{"formula": "As2 Ba1 O8 V1", "sg": "#12", "case": "(100) facet, 4.1 Å film", "xc": "r2SCAN", "avg. NN distance r_NN [angstrom]": 1.791, "distance between the top and bottom atomic planes of the slab [angstrom]": 3.372, "shortest interatomic distance [angstrom]": 1.672}
{"formula": "zirconium pyrophosphate", "sg": "#58", "case": "(001) facet, 8.2 Å film", "xc": "r2SCAN", "avg. NN distance r_NN [angstrom]": 1.568, "distance between the top and bottom atomic planes of the slab [angstrom]": 7.907, "shortest interatomic distance [angstrom]": 1.453}
{"formula": "Cs1 I5 Tl4", "sg": "#71", "case": "(100) facet, 9.9 Å film", "xc": "r2SCAN", "avg. NN distance r_NN [angstrom]": 3.344, "distance between the top and bottom atomic planes of the slab [angstrom]": 8.264, "shortest interatomic distance [angstrom]": 3.272}
{"formula": "Mo1 Pd8", "sg": "#139", "case": "(110) facet, 11.6 Å film", "xc": "r2SCAN", "avg. NN distance r_NN [angstrom]": 2.686, "distance between the top and bottom atomic planes of the slab [angstrom]": 9.660, "shortest interatomic distance [angstrom]": 2.656}